r²SCAN run on monoclinic Ca8PdPt2 (space group Cm, no. 8) finished: average Bader volume of Ca = 20.1 Å3, average Bader volume of Pd = 54.7 Å3, average Bader volume of Pt = 58.2 Å3
r²SCAN run on NiSnSe4 (space group Imma) finished: average Bader volume of Ni = 10.7 Å3, average Bader volume of Sn = 16.9 Å3, average Bader volume of Se = 29.1 Å3
r²SCAN run on hexagonal Mg14MnAl (space group P-6m2, no. 187) finished: average Bader volume of Mg = 15.7 Å3, average Bader volume of Mn = 57.7 Å3, average Bader volume of Al = 51.7 Å3
r²SCAN run on rhombohedral Ag3Sc3AlSe8 (space group R-3m, no. 166) finished: average Bader volume of Ag = 19.1 Å3, average Bader volume of Sc = 10.8 Å3, average Bader volume of Al = 5.7 Å3, average Bader volume of Se = 30.4 Å3
r²SCAN run on tetragonal Sc2RuSi2 (space group P4/mbm, no. 127) finished: average Bader volume of Sc = 10.8 Å3, average Bader volume of Ru = 22.8 Å3, average Bader volume of Si = 19.1 Å3
r²SCAN run on orthorhombic La3PdPt3 (space group Imm2, no. 44) finished: average Bader volume of La = 21.6 Å3, average Bader volume of Pd = 23.2 Å3, average Bader volume of Pt = 27.5 Å3
r²SCAN run on tetragonal Mg2In9Sn (space group P4/mmm, no. 123) finished: average Bader volume of Mg = 8.7 Å3, average Bader volume of In = 28.4 Å3, average Bader volume of Sn = 28.3 Å3
r²SCAN run on monoclinic Ba3PdIn (space group C2/m, no. 12) finished: average Bader volume of Ba = 37.4 Å3, average Bader volume of Pd = 34.8 Å3, average Bader volume of In = 56.6 Å3
r²SCAN run on cubic V6InSi (space group Pm-3, no. 200) finished: average Bader volume of V = 12.3 Å3, average Bader volume of In = 20.3 Å3, average Bader volume of Si = 18.5 Å3
r²SCAN run on Ti4GaSi (space group P4/mcc) finished: average Bader volume of Ti = 13.6 Å3, average Bader volume of Ga = 20.4 Å3, average Bader volume of Si = 20.6 Å3
r2SCAN+rVV10 run on C14H7ClN4O5 (space group P-1) finished: average Bader volume of C = 9.5 Å3, average Bader volume of H = 4.7 Å3, average Bader volume of O = 15.4 Å3, average Bader volume of N = 12.4 Å3, average Bader volume of Cl = 29.8 Å3
r2SCAN+rVV10 run on orthorhombic ZrTeS4 (space group Pmn21, no. 31) finished: average Bader volume of Zr = 12.6 Å3, average Bader volume of Te = 18.9 Å3, average Bader volume of S = 28.2 Å3